First-principles data

When HfSeS [P3m1] (carriers: holes) is calculated with a model fitted to full electron-phonon transport (PBEsol, on bands fitted to HSE06's, with spin-orbit coupling), the peak directionally averaged thermoelectric power factor for holes, predicted by a model fit to full matrix elements is 4.9 μW/(cm K²).
When cubic CsH$_3$Mg [Pm-3m] (carriers: holes) is calculated with a model fitted to full electron-phonon transport (PBEsol, on bands fitted to HSE06's), the peak directionally averaged thermoelectric power factor for holes, predicted by a model fit to full matrix elements is 33 μW/(cm K²).
When tetragonal H$_4$K$_2$Mg [I4/mmm] (carriers: holes) is calculated with a model fitted to full electron-phonon transport (PBEsol, on bands fitted to HSE06's), the peak directionally averaged thermoelectric power factor for holes, predicted by a model fit to full matrix elements is 29 μW/(cm K²).
We ran a model fitted to full electron-phonon transport (PBEsol, on bands fitted to HSE06's, with spin-orbit coupling) on hexagonal I$_2$Pb [P6$_3$/mmc] (carriers: holes) and found that its peak directionally averaged thermoelectric power factor for holes, predicted by a model fit to full matrix elements is 2.4 μW/(cm K²).
We ran a model fitted to full electron-phonon transport (PBEsol, on bands fitted to HSE06's, with spin-orbit coupling) on cubic GaP (carriers: holes) and found that its peak directionally averaged thermoelectric power factor for holes, predicted by a model fit to full matrix elements is 28 μW/(cm K²).
When inverse perovskite H$_3$LiSr (carriers: holes) is calculated with a model fitted to full electron-phonon transport (PBEsol, on bands fitted to HSE06's), the peak directionally averaged thermoelectric power factor for holes, predicted by a model fit to full matrix elements is 32 μW/(cm K²).
When monoclinic Al$_2$Li$_2$SeTe$_3$ [C2] (carriers: holes) is calculated with a model fitted to full electron-phonon transport (PBEsol, on bands fitted to HSE06's, with spin-orbit coupling), the peak directionally averaged thermoelectric power factor for holes, predicted by a model fit to full matrix elements is 5.0 μW/(cm K²).
When tetragonal K$_5$LiO$_2$S [P4/mmm] is calculated with a model fitted to full electron-phonon transport (PBEsol, on bands fitted to HSE06's, with spin-orbit coupling), the peak directionally averaged thermoelectric power factor for holes, predicted by a model fit to full matrix elements is 2.9 μW/(cm K²).
When cubic ordered Cs$_{0.5}$Rb$_{0.5}$Au [Fm-3m] (carriers: holes) is calculated with a model fitted to full electron-phonon transport (PBEsol, on bands fitted to HSE06's, with spin-orbit coupling), the peak directionally averaged thermoelectric power factor for holes, predicted by a model fit to full matrix elements is 3.9 μW/(cm K²).
When Ga2SeS [P63mc] (carriers: holes) is calculated with a model fitted to full electron-phonon transport (PBEsol, on bands fitted to HSE06's, with spin-orbit coupling), the peak directionally averaged thermoelectric power factor for holes, predicted by a model fit to full matrix elements is 6.8 μW/(cm K²).